{"formula": "BiSbSeTe₂", "sg": "P1", "case": "tin substituting for bismuth (next to 4 Se and 2 Te), 1 in every 6 substituted", "xc": "PBE+D3(BJ)", "substitutional energy [eV]": 0.09}
{"formula": "Cs2Pb2BrCl5", "sg": "I4/mmm", "xc": "HSE06@PBE", "computed band gap Eg [eV]": 2.35}
{"formula": "In₂Al₂BP₅", "sg": "Cm", "xc": "r²SCAN", "average volume per atom [Å³ per atom]": 20.3}
{"formula": "1T-SnSSe", "case": "two-dimensional crystal, number of layers: 2", "xc": "HSE06@PBE", "remark": "doubtful", "ionization energy [eV]": 6.30}
{"formula": "AlIn₂P₃", "sg": "P3m1", "case": "(112̄0) slab, film 6.2 angstroms in thickness", "xc": "GGA-PBE", "electron affinity (EA) [eV]": 4.67}
{"formula": "ordered AlP₀.₂As₀.₈", "sg": "I4̄m2", "xc": "GGA-PBEsol", "static dielectric constant ε0": 11.4}
{"formula": "NbZr₃C₄", "sg": "R3̄m", "case": "neutral missing carbon atom (next to 3 Nb and 3 Zr), pure-element reservoirs, 32-atom supercell", "xc": "GGA-PBE", "formation enthalpy [eV]": 0.96}
{"formula": "tetragonal iron hemiboride", "case": "(101) slab, film 4.8 angstroms in thickness", "xc": "GGA-PBEsol", "work function Φ [eV]": 4.44, "observed": "Fe2B (I4/mcm): work function = 3.3 eV"}
{"formula": "Ir2Se3", "sg": "Pbcn", "case": "(010) surface, 9.5 Å film", "xc": "GGA-PBE", "work function Φ [eV]": 5.00}
{"formula": "ordered In₀.₂₅Ga₀.₇₅As", "sg": "Cm", "case": "(010) slab, film 4.1 angstroms in thickness", "xc": "GGA-PBEsol", "ionization energy [eV]": 5.42}
{"formula": "γ-YPS", "sg": "P2₁/c", "case": "(010) slab, film 10.8 angstroms in thickness", "xc": "HSE06@PBE", "ionization energy [eV]": 7.70}
{"formula": "CuCdMg₄O₆", "sg": "P2/m", "case": "nitrogen substituting for oxygen (site 1 of 4), dopant: N, 16.7%", "xc": "HSEsol", "remark": "doubtful", "M_tot per cell [Bohr magnetons]": 2}
{"formula": "ordered Hf₀.₅Zr₀.₅O₂", "sg": "I4₁/a", "case": "(110) slab, film 7.1 angstroms in thickness", "xc": "GGA-PBEsol", "electron affinity (EA) [eV]": 2.33}
{"formula": "bismuth tellurium chloride", "sg": "P6₃mc", "case": "two-dimensional crystal, number of layers: 2", "xc": "DFT-LDA", "remark": "doubtful", "electron affinity (EA) [eV]": 6.06}
{"formula": "ordered Ge₀.₁Si₀.₉", "sg": "Cm", "xc": "r²SCAN", "a [Å]": 12.81, "lattice parameter b [Å]": 3.864, "length of lattice vector c [Å]": 9.462}
{"formula": "ilmenite magnesium metastannate", "case": "(112̄0) slab, film 5.2 angstroms in thickness", "xc": "PBE+D3", "remark": "doubtful: it includes the strain energy of another functional's geometry", "E_surf [J/m²]": 1.72}